{"compound": "Mg4CuGa", "space_group": "I422", "system": "substitutional indium impurity at the magnesium site, 1 in 16", "method": "PBEsol", "average DOS within approximately ±0.4 eV of the Fermi level [states/eV per atom]": 0.375}
{"compound": "(110)-oriented SnPo surface", "space_group": "F-43m", "system": "12.7 Å film", "method": "HSE12", "calculated energy gap [eV]": 0.65}
{"compound": "ordered W1.5Mo0.5C", "space_group": "P2/m", "system": "neutral carbon vacancy (site 3 of 4), 36-atom cell", "method": "r2SCAN", "average nearest-neighbor outward relaxation at the defect site [Å]": -0.056, "largest host-atom relaxation distance [Å]": 0.072}
{"compound": "(100)-oriented CoCuAl surface", "space_group": "P21/m", "system": "3.8 Å film", "method": "r2SCAN", "E_vac − EF [eV]": 4.41}